Simulation summary

Task: estimate the DFT-HSE06 result for MnCuAs (Pnma, orthorhombic).
Answer: computed min. direct gap 0.64 eV

Q: What does r2SCAN+rVV10 give for Sr₂LaYS₄ (P2/m, monoclinic)?
A: The imaginary part of the interband dielectric function at 3 eV is 0.66 and the imaginary part of the interband dielectric function at 5 eV is 3.4.

Task: estimate the DFT-r2SCAN result for TaFe₂B₄ (Immm, orthorhombic).
Answer: total magnetic moment per atom 0.0 μB/atom

Q: What does DFT-r2SCAN give for NbRhIrIn (I-4m2)?
A: The imaginary part of the interband dielectric function at 3 eV is 25 and the imaginary part of the interband dielectric function at 5 eV is 10.